| compound | symmetry | case | method | remark | result |
|---|---|---|---|---|---|
| Pt5NiGeSi2 | C2, #5 | neutral point defect Pt_Ge, 36-atom supercell, elemental reference states | DFT (PBEsol) | doubtful | ΔEf 2.04 eV |
| TlCr3Se5 | P-1, #2 | - | DFT (PBEsol) | - | density of states within about 0.4 eV of the Fermi energy 0.258 states/eV per atom; electron spin polarization in an energy window around EF 64.93 %; largest on-site spin moment 2.895 Bohr magnetons |
| CsMgBi | P4/nmm, #129 | - | DFT (r2SCAN) | - | bulk modulus 17 GPa |
| (010) Sr4SbBr5 surface | C2/m, #12 | t_film = 9.2 Å | HISS | doubtful: it includes the strain energy of another functional's geometry | E_surf 0.40 J m-2 |
| CaSn2Se3 | C2/m | (010) surface, 19.0 Å film | DFT (PBEsol) | - | IP 4.79 eV |
| (100) Au8Sn surface | I4/mmm, #139 | t_film = 8.8 Å | DFT (LDA) | doubtful: it includes the strain energy of another functional's geometry | E_surf 1.66 J m-2 |
| Ba2Pt6AlP | R-3m | - | DFT (PBEsol) | - | bulk modulus 123 GPa |
| Sc3Si5 | P31m | neutral Si vacancy (3-fold site), 24-atom cell, Sc-rich | AM05 | doubtful: it includes the strain energy of another functional's geometry | ΔEf 0.24 eV |
| Sr2NiMoO6 (strontium nickel molybdate) | Fm-3m, #225 | - | MACE-MPA-0 (machine-learned potential) | - | aggregate compressional wave velocity VP 6.646 km s⁻¹; transverse acoustic velocity vT in polycrystalline form 3.683 km s⁻¹; Debye characteristic temperature from elastic data 523.3 K |
| Au2CuIn2Sn | R3m, #160 | neutral point defect Cu_Au (next to 1 Cu, 4 In and 3 Sn), 24-atom supercell, elemental reference states | DFT (PBEsol) | - | ΔEf 0.59 eV |
| (101) SrMnSb2 surface | P4/nmm, #129 | t_film = 8.1 Å | DFT (r2SCAN) | not the ground state | magnetization M 0.82 Bohr magnetons per atom |
| Mn3IrSi | P213, #198 | - | hybrid DFT (HSE06) | doubtful: it includes the strain energy of another functional's geometry | formation enthalpy -0.12 eV per atom |
| orthorhombic CaGe2O5 | - | - | GW (G0W0 from r2SCAN) | - | calculated widest band gap in the vicinity of the Fermi level 5.491 eV; calculated HOMO-LUMO energy gap ΔEHL 5.491 eV |
| HfTiNi2Ge4 | P4mm, #99 | point defect Ta_Hf, site fraction 1/4 | optB88-vdW | doubtful: it includes the strain energy of another functional's geometry | energy of substitution 1.16 eV |
| murdochite-type Mg6MnO8 | - | - | PET-OMat-S (machine-learned potential) | - | modulus of rigidity (Hill average) 98.72 GPa; VRH Young's modulus 238.3 GPa; single-crystal elastic constant C11 244.3 GPa; single-crystal elastic constant C12 81.04 GPa; single-crystal elastic constant C44 112.1 GPa; Poisson's ratio (Voigt–Reuss–Hill average) 0.207 |
| (0001) La2Pd6B surface | P-3m1, #164 | t_film = 21.2 Å | GAM | - | work function Φ 3.71 eV |